We ran r2SCAN+rVV10 on polar orthorhombic (Pca21) ZrO2 with Nd on 6.25% of the cation sites and compensating vacancies on 1.56% of the O sites ((111) film at -2% biaxial strain, one quasi-random Zr30Nd2O63 cell) and found that its mean Born effective charge of Nd is 4.20 e, its mean Born effective charge of Zr is 5.35 e and its mean Born effective charge of O is -2.68 e.